DFT results

C1 Ge1 Nb1 Ti1 (P-6m2) | r²SCAN | density of states at the Fermi level: 0.62 per eV per atom
Al2 In3 Zr3 (P-62m) | r²SCAN | density of states at the Fermi level: 0.46 per eV per atom
Al5 La1 Rh1 (P4/mmm) | r²SCAN | density of states at the Fermi level: 0.25 per eV per atom
Ag1 Au2 Mn1 (I-4m2) | r²SCAN | density of states at the Fermi level: 0.31 per eV per atom
Ag1 Cd1 Sb1 (F-43m) | r2SCAN+rVV10 | density of states at the Fermi level: 0.28 per eV per atom
Al3 Cr1 Si2 Y3 (P-62m) | r²SCAN | density of states at the Fermi level: 0.27 per eV per atom
KPu2F8 (C2/m) | r2SCAN+U | density of states at the Fermi level: 0.76 per eV per atom
MgFePd2 (P4/mmm) | r²SCAN | density of states at the Fermi level: 0.54 per eV per atom
Cu1 Fe1 Zn6 (P4/mmm) | r²SCAN | density of states at the Fermi level: 0.31 per eV per atom
Ti4WRh3 (P4/mmm) | r²SCAN | density of states at the Fermi level: 0.81 per eV per atom
Bi4 Nb1 Ti4 (I4/m) | r²SCAN | density of states at the Fermi level: 0.66 per eV per atom
Hf6RuTe2 (P-62m) | r²SCAN | density of states at the Fermi level: 0.50 per eV per atom
Rh1 Sc2 Sn6 (Cmmm) | r²SCAN | density of states at the Fermi level: 0.48 per eV per atom
Pd2 Pt3 Sb2 (C2/m) | r²SCAN | density of states at the Fermi level: 0.40 per eV per atom
Co2 Ga1 Sr1 (R-3m) | r²SCAN | density of states at the Fermi level: 0.37 per eV per atom
Al9 Mn1 Sr1 (P6_3/mmc) | r²SCAN | density of states at the Fermi level: 0.38 per eV per atom